RPBE run on Ge diffusion along the Σ5 (210)[001] symmetric tilt grain boundary in fcc Rh (remark: the same calculation in r2SCAN missed its lab check) finished: Ge–V pair migration energy along [001] (Rh sites) = 0.93 eV, Ge–V pair migration energy along [12̄0] (Rh sites) = 1.41 eV, migration activation energy E_m of interstitial(cy) Ge parallel to [001] = 1.04 eV